First-principles data

crystal, space group, case, method, remark, top optical phonon [cm-1]
B4PAs2Sb, "R3m, #160", +1% biaxial strain in the (11-20) plane, PBEsol, without LO-TO splitting, 761
IBrCl2, P-1, at 4 GPa, HSE06+D3, without LO-TO splitting, 337
Al2C3, C2/m, -, PBEsol, doubtful: it relaxed to a cell whose proportions differ from the given one's by over 8%; without LO-TO splitting, 1529
WPt3, "Pm-3m, #221", -, N12, without LO-TO splitting, 157
SrCaGe, "F-43m, #216", -, LDA, without LO-TO splitting, 159
Mg2Pt4Ag2B, "I4/mmm, #139", -, PET-OMAD-S (machine-learned potential), without LO-TO splitting, 671
Zr2CN4, "P-3m1, #164", -, PBEsol, without LO-TO splitting, 2081
Sn2Pb2S2TeSe, "Pm, #6", "+2.4% uniaxial strain along [100], other dimensions held", r²SCAN+rVV10, without LO-TO splitting, 268
Zr3Ir2AgAl3, "P-62m, #189", -, PBEsol, without LO-TO splitting, 322
ScInS2, "P63/mmc, #194", -1.5% biaxial strain in the (0001) plane, HSE06, without LO-TO splitting, 389
YPt2In, Fm-3m, -, PBEsol, without LO-TO splitting, 181
ordered Sn0.25Si0.25Ge0.5, "P3m1, #156", -, PET-OMat-S (machine-learned potential), without LO-TO splitting, 371
NaSrAlH6, "F-43m, #216", +1.5% shear strain between [001] and [110], r²SCAN+D4, without LO-TO splitting, 1590
La4CuIn3, "Pmm2, #25", -1% uniaxial strain along [010], r2SCAN, without LO-TO splitting, 159
K2AlInO4, "P2/m, #10", on the lattice of K2ScInO4, PBEsol, without LO-TO splitting, 493
defect chalcopyrite manganese thiogallate, -, -3% biaxial strain in the (001) plane, PBEsol, without LO-TO splitting, 364
hcp cobalt, "P63/mmc, #194", +3% shear strain between [1-100] and [0001], HSE06, doubtful: it relaxed to a cell whose proportions differ from the given one's by over 8%; without LO-TO splitting, 22
LaCoNiP2, "I-4m2, #119", +2% biaxial strain in the (001) plane, r2SCAN, without LO-TO splitting, 343
B19 TiPt, -, +3.38% shear strain between [100] and [010], BEEF-vdW, without LO-TO splitting, 244
RbK2ReO4, I-4, "+1.6% biaxial strain in the (001) plane, other dimensions held", SevenNet-0 (machine-learned potential), without LO-TO splitting, 745
SnGe, P-3m1, at 2 GPa, MACE-MPA-0 (machine-learned potential), without LO-TO splitting, 232
CsRbNa2BrCl3, "Cm, #8", -, r2SCAN, without LO-TO splitting, 191
ordered Ba0.75Sr0.25C2, "C2, #5", +5.4% shear strain between [100] and [010], PET-OMAD-S+D3(BJ) (machine-learned potential), without LO-TO splitting, 1873
YScN2, "Pmmn, #59", -0.75% biaxial strain in the (001) plane, r2SCAN, without LO-TO splitting, 594
Ba3MoO6, "C2/m, #12", +0.75% biaxial strain in the (001) plane, PBEsol, without LO-TO splitting, 744
AlBr2I, "P-1, #2", at 2 GPa, LDA, without LO-TO splitting, 432
NiCuSb2, "P-3m1, #164", -1% biaxial strain in the (11-20) plane, r2SCAN, without LO-TO splitting, 240
NbMoSe3Te, "P3m1, #156", -3% biaxial strain in the (0001) plane, rev-vdW-DF2, without LO-TO splitting, 311
AsPTe3, Cm, -, LDA, without LO-TO splitting, 269
ZnIn2SiP4, "I-42m, #121", -, PBEsol, without LO-TO splitting, 447
CaMg2P2O8, "R-3, #148", -, r²SCAN+D4, without LO-TO splitting, 1197
SO3, P21/c, -, PET-OMat-S+D3(BJ) (machine-learned potential), without LO-TO splitting, 1431